rev-vdW-DF2 predicts that the reaction Ru(cymene)(chd)* → Ru(cyclo[C(C(CH3)2)CHCHC(CH3)CHCH])(chd)* + H* on Ru(0001) precovered with 7.5 O per nm² (1.59 nm² cell, chd: 1,3-cyclohexadiene, cymene: p-cymene) (remark: this method missed its lab check on clean surfaces' barriers; any barrier to entering the layer is left out) has an apparent activation barrier, referenced to the gas-phase reactant of -0.57 eV.
RPBE//rev-vdW-DF2 gives the reaction Mo((CH₃)₃CN)2(N(CH₃)₂)2* → Mo((CH₃)₃CN)2(N(CH₃)₂)* + N(CH₃)₂* on Mo(321) precovered with 5.4 CH₃ per nm² (1.67 nm² surface supercell) (remark: the barrier may be far too high, as the path may not begin at the reactant's lowest pose; the saddle has no imaginary mode on a rigid slab; the layer rearranges into a higher form than its reference, and a lower one may exist; the search may have missed a lower arrangement of the layer) an apparent activation barrier, referenced to the gas-phase reactant of 4.93 eV and a ΔEa,app (covered − clean), with gas-phase reference states of 5.11 eV.